At the r²SCAN level, monoclinic Au2LaBa (space group P21/m) shows an unsigned quadrupole coupling constant (QCC) of La of 29.4 MHz and a position of the highest-frequency peak in the lanthanum NQR spectrum of 6.19 MHz.

At the r²SCAN level, tetragonal InLa2O2 (space group I4/mmm) shows an unsigned quadrupole coupling constant (QCC) of In of 8.46 MHz, a position of the highest-frequency peak in the indium NQR spectrum of 1.40 MHz, an electric field gradient (EFG) V_zz at oxygen nuclei of 0.48 ×10²¹ V/m², an O quadrupolar asymmetry parameter η_Q of 0.19, an unsigned quadrupole coupling constant (QCC) of O of 0.299 MHz and a position of the highest-frequency peak in the oxygen NQR spectrum of 0.089 MHz.

At the r²SCAN level, hexagonal MnNbSi (space group P-62m) shows an unsigned quadrupole coupling constant (QCC) of Mn of 6.91 MHz and a position of the highest-frequency peak in the manganese NQR spectrum of 2.00 MHz.

At the r²SCAN level, rhombohedral ZnCu3Ge (space group R-3m) shows an unsigned quadrupole coupling constant (QCC) of Zn of 17.6 MHz, a position of the highest-frequency peak in the zinc NQR spectrum of 5.28 MHz, an electric field gradient (EFG) V_zz at germanium nuclei of -13.0 ×10²¹ V/m², a Ge quadrupolar asymmetry parameter η_Q of 0.00, an unsigned quadrupole coupling constant (QCC) of Ge of 61.6 MHz and a position of the highest-frequency peak in the germanium NQR spectrum of 10.3 MHz.

At the r²SCAN level, tetragonal InY2LaN (space group P4/mmm) shows an unsigned quadrupole coupling constant (QCC) of N of 0.758 MHz and a position of the highest-frequency peak in the nitrogen NQR spectrum of 0.569 MHz.

At the r²SCAN level, tetragonal PdMgSrSi2 (space group I-4m2) shows an unsigned quadrupole coupling constant (QCC) of Mg of 1.64 MHz, a position of the highest-frequency peak in the magnesium NQR spectrum of 0.493 MHz, an electric field gradient (EFG) V_zz at palladium nuclei of -1.27 ×10²¹ V/m², a Pd quadrupolar asymmetry parameter η_Q of 0.00, an unsigned quadrupole coupling constant (QCC) of Pd of 20.2 MHz and a position of the highest-frequency peak in the palladium NQR spectrum of 6.06 MHz.

At the r²SCAN level, monoclinic BiK2F8 (space group C2/m) shows an unsigned quadrupole coupling constant (QCC) of Bi of 87.8 MHz and a position of the highest-frequency peak in the bismuth NQR spectrum of 13.5 MHz.

At the r²SCAN level, La2NiPt3Ga4 (space group P-4m2) shows an unsigned quadrupole coupling constant (QCC) of Ni of 8.63 MHz and a position of the highest-frequency peak in the nickel NQR spectrum of 4.32 MHz.

According to r²SCAN, monoclinic AlCsP2O7 (space group P21/c) has an unsigned quadrupole coupling constant (QCC) of Al of 2.60 MHz and a position of the highest-frequency peak in the aluminum NQR spectrum of 0.769 MHz.

According to r²SCAN, trigonal Nb10Ge6S (space group P-31m) has an unsigned quadrupole coupling constant (QCC) of S of 0.343 MHz and a position of the highest-frequency peak in the sulfur NQR spectrum of 0.172 MHz.

According to r²SCAN+rVV10, tetragonal NbCuNa2S4 (space group P-42m) has an unsigned quadrupole coupling constant (QCC) of Cu of 6.93 MHz, a position of the highest-frequency peak in the copper NQR spectrum of 3.46 MHz, an electric field gradient (EFG) V_zz at niobium nuclei of -5.65 ×10²¹ V/m², a Nb quadrupolar asymmetry parameter η_Q of 0.00, an unsigned quadrupole coupling constant (QCC) of Nb of 43.7 MHz and a position of the highest-frequency peak in the niobium NQR spectrum of 7.28 MHz.

According to r²SCAN, tetragonal AlBe2LiSe4 (space group I-42m) has an unsigned quadrupole coupling constant (QCC) of Be of 0.125 MHz, a position of the highest-frequency peak in the beryllium NQR spectrum of 0.063 MHz, an electric field gradient (EFG) V_zz at aluminum nuclei of -1.04 ×10²¹ V/m², an Al quadrupolar asymmetry parameter η_Q of 0.00, an unsigned quadrupole coupling constant (QCC) of Al of 3.68 MHz and a position of the highest-frequency peak in the aluminum NQR spectrum of 1.10 MHz.

According to r²SCAN, tetragonal Ag3MgSc2 (space group P4/mmm) has an unsigned quadrupole coupling constant (QCC) of Mg of 1.68 MHz and a position of the highest-frequency peak in the magnesium NQR spectrum of 0.503 MHz.

According to r²SCAN, Ni3Al15Ge4 (space group Im-3m) has an unsigned quadrupole coupling constant (QCC) of Ge of 30.7 MHz and a position of the highest-frequency peak in the germanium NQR spectrum of 5.11 MHz.

At the r²SCAN level, cubic Ga6Pt7Mg4 (space group Im-3m) shows an unsigned quadrupole coupling constant (QCC) of Ga of 18.9 MHz and a position of the highest-frequency peak in the gallium NQR spectrum of 9.43 MHz.

At the r²SCAN level, orthorhombic AlCuCa (space group Pbcm) shows an unsigned quadrupole coupling constant (QCC) of Cu of 13.1 MHz, a position of the highest-frequency peak in the copper NQR spectrum of 7.24 MHz, an electric field gradient (EFG) V_zz at aluminum nuclei of -1.27 ×10²¹ V/m², an Al quadrupolar asymmetry parameter η_Q of 0.80, an unsigned quadrupole coupling constant (QCC) of Al of 4.51 MHz and a position of the highest-frequency peak in the aluminum NQR spectrum of 1.23 MHz.